Calculated properties

monoclinic ZrO2 in P21/c, vacancy of O next to a vacancy of O, charge -1, spin 1/2, on the O site with 4 Zr at a mean 2.21 Å and the O site with 4 Zr at a mean 2.21 Å, about Ci symmetry, nucleus: Zr with 7 O at 2.05 to 2.28 Å, 4.07 Å from the atom with the most spin, mean of 2 alike / r2SCAN on HSE06 geometries (remark: hardly checked against measurements for such a metal; the orbital term is left out, and may be large; the isotropic part lacks core polarization; in a test radical the isotropic part was over 25% off the all-electron value) / ⁹¹Zr dipolar hyperfine term T (A∥ = a_iso + 2T) 0.13 MHz
ordered Hf₀.₅Zr₀.₅O₂ in Pc, missing O atom adjacent to a C dopant on an O site, polar orthorhombic phase, Hf and Zr in alternate (001) planes, charge +1, spin 1/2, on the O site with 2 Hf and 2 Zr at a mean 2.19 Å and the O site with 2 Hf and 2 Zr at a mean 2.19 Å, about C1 symmetry, nucleus: Zr with 6 O at 2.06 to 2.28 Å and 1 C at 2.32 Å, 2.32 Å from the atom with the most spin / DD-PBE0 on HSE06 geometries (remark: this charge is never the stable one; the isotropic part lacks core polarization) / ⁹¹Zr dipolar hyperfine term T (A∥ = a_iso + 2T) -7.43 MHz